Simulation summary

| Crystal | Symmetry | System | experiment | Method | Result |
|---|---|---|---|---|---|
| NiMo2P | #12 | - | - | r2SCAN | calculated density 8.97 g/cm³; energy above the convex hull of competing phases 19 meV per atom; energy of cohesion 5.24 eV per atom; D(EF) 0.61 per eV per atom |
| rock-salt YN | Fm-3m | - | density = 5.887 g/cm³ (X-ray), cohesive energy = 1197 kJ/mol (heats of formation) | r²SCAN+rVV10 | calculated density 5.86 g/cm³; energy above the convex hull of competing phases -345 meV per atom; energy of cohesion 6.60 eV per atom |
| Mo32C15F | #3 | no spin | - | r2SCAN | calculated density 9.03 g/cm³; energy of cohesion 6.26 eV per atom; D(EF) 0.542 per eV per atom |
| CaTeO3 | Pnma | - | - | r²SCAN+rVV10 | calculated density 4.83 g/cm³; energy above the convex hull of competing phases 22 meV per atom; energy of cohesion 4.81 eV per atom |
| ThGeTe4 | #36 | - | - | r²SCAN+rVV10 | calculated density 6.69 g/cm³; energy above the convex hull of competing phases 33 meV per atom; energy of cohesion 4.16 eV per atom |
| Zn3Ta | #221 | - | - | r2SCAN | calculated density 10.66 g/cm³; energy of cohesion 3.20 eV per atom; D(EF) 0.288 per eV per atom |
| LaRbF4 | #62 | - | - | r2SCAN | calculated density 4.96 g/cm³; energy above the convex hull of competing phases -27 meV per atom; energy of cohesion 5.37 eV per atom |
| Y2C electride | R-3m | - | - | r²SCAN+D4 | calculated density 4.57 g/cm³; energy above the convex hull of competing phases -63 meV per atom; D(EF) 0.41 per eV per atom |
| Mg3Al2Se6 | R3 | - | - | r²SCAN+rVV10 | calculated density 3.48 g/cm³; energy above the convex hull of competing phases 49 meV per atom; energy of cohesion 3.87 eV per atom |
| CoVZr | #38 | - | - | r2SCAN | calculated density 7.43 g/cm³; energy above the convex hull of competing phases 61 meV per atom; energy of cohesion 5.18 eV per atom; D(EF) 0.79 per eV per atom |
| L11 AgPd | #166 | - | - | r²SCAN+rVV10 | calculated density 11.35 g/cm³; energy above the convex hull of competing phases -9 meV per atom; energy of cohesion 3.88 eV per atom; D(EF) 0.48 per eV per atom |
| RuCuO4 | #109 | - | - | r2SCAN | calculated density 6.28 g/cm³; energy above the convex hull of competing phases 26 meV per atom; energy of cohesion 4.45 eV per atom; D(EF) 0.40 per eV per atom |
| triclinic tungsten(VI) oxide | #2 | - | density = 7.27 g/cm³ (triclinic), cohesive energy = 6.3084 eV per atom (triclinic, 0 K) | r2SCAN | calculated density 7.19 g/cm³; energy above the convex hull of competing phases -49 meV per atom; energy of cohesion 6.44 eV per atom |
| MnCuTe4 | #10 | - | - | r²SCAN+rVV10 | calculated density 6.67 g/cm³; energy above the convex hull of competing phases 38 meV per atom; energy of cohesion 3.13 eV per atom; D(EF) 0.48 per eV per atom |
| Au5MgNa | #119 | - | - | r2SCAN | calculated density 12.97 g/cm³; energy above the convex hull of competing phases 45 meV per atom; energy of cohesion 3.20 eV per atom; D(EF) 0.24 per eV per atom |
| Hf3As2 | #62 | - | - | r2SCAN | calculated density 11.75 g/cm³; energy above the convex hull of competing phases -13 meV per atom; energy of cohesion 5.99 eV per atom; D(EF) 0.40 per eV per atom |